First-principles data

Formula; System; Theory; Remark; Result
the gas-phase dissociative electron attachment e⁻ + Y(NH2)3 → Y(NH2)2 + NH2⁻; -; r2SCAN-D4//ωB97X-D3(BJ); not checked against measurements; thermochemical threshold energy at 0 K 3.46 eV
bare Co(0001); "C atom (in C8H10O2Ru; bonded to 2 H, C and Ru; one of 2 alike) of the adsorbed product of the step Ru(dmbd)(CO)3 → Ru(dmbd)(CO)2* + CO* (dmbd = 2,3-dimethylbutadiene), coverage 1.19 per nm²"; r2SCAN on r2SCAN+rVV10 geometries; the product may have lower forms; "Bader charge of C (ground state) -0.17 e; Bader charge of C (with the core hole, counting its charge) -1.21 e; adsorbate's gain of Bader electrons with the core hole (which overstates the charge transfer) 0.83"